First-principles data

As₂Se₃ in C2/m
functional: PBE+D3(BJ)
remark: without LO-TO splitting
highest-frequency Γ mode without LO–TO splitting: 242 cm-1